Simulation summary

| Crystal | Case | Functional | Remark | Perpendicular height above the outermost heavy atom of the adsorbate-free substrate [angstrom] |
|---|---|---|---|---|
| hydroxylated α-cristobalite SiO$_2$(101) (single silanols, 4.9 OH/nm²) | N atom (in C16H41HfN4; bonded to 2 C and Hf; N-C 1.45 to 1.46 Å, N-Hf 2.03 Å; one of 2 alike) of reacted Hf(NEt2)4 (turned into C16H41HfN4 (with H from the slab, on O)), θ = 0.61 nm⁻² | r2SCAN+rVV10 | other products may be lower | 2.0 |